DFT results

rhombohedral Y4CdAs4S (space group R3m, #160) by PBE → mean electron mass 0.35 electron masses
Sr3HfSn2O9 (space group P4/mmm) by PBEsol → mean electron mass 0.27 electron masses
tetragonal SrTiN2 (space group P4/nmm, #129) by AM05 (remark: doubtful) → mean electron mass 0.21 electron masses
orthorhombic Pt3CdO6 (space group Cmmm, #65), in the Pt3ZnO6 lattice by PBEsol (remark: doubtful) → mean electron mass 1.55 electron masses
Ca2OF2 (space group Cmmm), at 1.5 GPa by r2SCAN → mean electron mass 0.65 electron masses
Ca2TiPbO6 (space group P4/mmm) by PBE (remark: doubtful: the gap is so narrow that the bands may be inverted) → mean electron mass 0.21 electron masses
rhombohedral Sc3GaO6 (space group R3, #146) by vdW-DF → mean electron mass 1.91 electron masses
tetragonal SrTi2SnO6 (space group P4/mmm, #123) by PBEsol (remark: doubtful) → mean electron mass 0.59 electron masses
monoclinic SnGeSi6O16 (space group C2, #5), +2% (010) biaxial strain, out-of-plane dimension fixed by PBE → mean electron mass 0.82 electron masses
Ba2ZrPbO6 (space group P4/mmm), +0.5% biaxial strain in the (110) plane by PBEsol → mean electron mass 0.29 electron masses
monoclinic Cd4HfSnO8 (space group P2/m, #10), under 7.5 GPa by PBE → mean electron mass 0.19 electron masses
alpha-Si3N4 (space group P31c), +3% biaxial strain in the (0001) plane, other dimensions held by PBE → mean electron mass 0.38 electron masses [expt.: Si3N4 (amorphous): electron mass = 0.5 m_e (film, approximate value)]